With DFT (PBEsol), we obtain for rock-salt tin antimonide (remark: doubtful) a density of states N(E) averaged over approximately EF ± 0.2 eV of 0.449 states/eV per atom.
Calculations on MnCo6Pt (P4/mmm) ((100) biaxial strain, ε = +0.75%) with MACE-MPA-0 (machine-learned potential) yield a volume of 11.9 Å³/atom.
With DFT (PBE), we obtain for Al3PAs2 (P3m1) a mass per unit volume of 3.204 g/cc, a mean nearest-neighbor separation of 2.431 angstrom, a unit-cell edge length a of 3.999 angstrom, a lattice constant c of 9.798 angstrom and an average Al-site bond length (4 nearest neighbors) of 2.449 angstrom.
Calculations on Pb3S2Se (I4/mmm) with DFT (LDA) (remark: doubtful: the gap is so narrow that the bands may be crossed or inverted) yield a theoretical lowest direct bandgap of 0.140 eV.
With DFT (PBEsol), we obtain for a sheet of BiSbTe3 (+1.5% uniaxial strain in its plane, at right angles to a shortest lattice vector) an electron affinity (EA) of 4.48 eV.
Calculations on NiCoAl (F-43m) with vdW-DF-C09 yield a magnetic moment per atom of 0.35 μB per atom.
With PBE0@PBE, we obtain for SnS2 (Fd-3m) (+1.6% uniaxial strain along [111], other dimensions held) a theoretical band gap of 2.69 eV. Experiment gives unstrained SnS2 (hexagonal, P-3m1) a band gap of 2.3 eV.
With DFT (PBE), we obtain for Ga6AlP2As5 (Cm) (-1% uniaxial strain parallel to [100]) a total energy per atom referenced to zero strain of 0.640 meV per atom and a uniaxial normal stress (compression negative) of -0.828 GPa.
With GFN1-xTB (tight binding), we obtain for ScGa3O6 (Cm) ((001) biaxial strain, ε = +1%) a total energy per atom referenced to zero strain of 1.537 meV per atom and a mean in-plane stress σ∥ (positive = tensile) of 2.368 GPa.
Calculations on zinc silicon nitride (ZnSiN2) (R3m) with PBE+D3(BJ) yield a mh* (harmonic average over directions) of 0.575 mₑ, a G_VRH of 91.85 GPa, a Hill-averaged Young's modulus of 235.5 GPa, an elastic stiffness constant C11 of 327.0 GPa and an elastic stiffness constant C12 of 115.8 GPa.
With PET-OMat-S+D3(BJ) (machine-learned potential), we obtain for HfSn3S8 (R-3m) (-1% uniaxial strain parallel to [1-100]) a volume of 22.8 Å³/atom.
With rev-vdW-DF2, we obtain for Si5O6 (P21/c) a volume of 10.3 Å³/atom.
Calculations on ordered Sc0.5In0.5N (R-3m) (+3% uniaxial strain parallel to [0001]) with DFT (r2SCAN) yield a CBM effective mass of 0.68 mₑ.
With PET-OMat-S (machine-learned potential), we obtain for CoAuGe2 (Pmn21) (-4.5% uniaxial strain parallel to [100]) a total energy per atom referenced to zero strain of 4.149 meV per atom and a uniaxial normal stress (compression negative) of -1.775 GPa.
Calculations on WCoNi2Si8 (P4mm) with PET-OMat-S (machine-learned potential) yield an elastic stiffness constant C44 of 97.64 GPa, a Poisson's ratio (Hill) of 0.306, a polycrystalline longitudinal sound velocity of 6.675 km/s, an aggregate shear-wave velocity VS of 3.527 km/s and a θD^el of 490.0 K.
With MACE-MPA-0 (machine-learned potential), we obtain for H2CdGeO4 (Pm) ((001) biaxial strain, ε = -1%) a volume of 9.3 Å³/atom.